[r²SCAN+SOC] BaMgAg2In2 (C2/m): average DOS within approximately ±0.4 eV of the Fermi level = 0.475 states/eV per atom
[HSE06] CaPtZnAl2 (I4mm), neutral Al vacancy, 25-atom cell: average DOS within approximately ±0.4 eV of the Fermi level = 0.406 states/eV per atom
[SOGGA11] ScAgZn2 (Fm-3m), Hf substituting for Sc, 1 in 8: average DOS within approximately ±0.4 eV of the Fermi level = 0.416 states/eV per atom
[LDA] Fe5Si (P4/mmm), Pb substituting for Si, 1 in 4: average DOS within approximately ±0.4 eV of the Fermi level = 1.111 states/eV per atom, spin polarisation in the vicinity of the Fermi level = 21.88 %, total spin moment per cell = 34.82 μB, maximum spin magnetic moment on a single atom = 2.347 μB
[TM] Nb2Ru3Al (P4/mmm): average DOS within approximately ±0.4 eV of the Fermi level = 0.793 states/eV per atom
[r²SCAN-L] HfNbAu (P4/nmm), Zr substituting for Hf, 1 in 8: average DOS within approximately ±0.4 eV of the Fermi level = 0.782 states/eV per atom
[PBEsol] Au3Sn2Sb2 (C2/m), Ag substituting for Au (7-fold site), 1 in 12: average DOS within approximately ±0.4 eV of the Fermi level = 0.418 states/eV per atom
[r²SCAN+SOC] YSc2Cu (Cmcm): average DOS within approximately ±0.4 eV of the Fermi level = 0.993 states/eV per atom